Computed values

Q: What does r2SCAN give for Cu [Fm3̄m, cubic] (in tension along [111], other stresses relaxed)?
A: The strain energy at 1% tensile strain is 0.9 meV per atom, the strain energy at 2.5% tensile strain is 5.0 meV per atom, the strain energy at 5% tensile strain is 18.9 meV per atom, the strain energy at 7.5% tensile strain is 40.4 meV per atom and the strain energy at 10% tensile strain is 67.8 meV per atom.